Calculated properties

Within r2SCAN+D4, a neutral Se monovacancy (VSe) (site 6 of 6) in ordered Cd0.5Hg0.5Se (#1) (24-atom cell, from the pure elements) (remark: doubtful: it includes the strain energy of another functional's geometry) is found to have an E_form of 2.01 eV.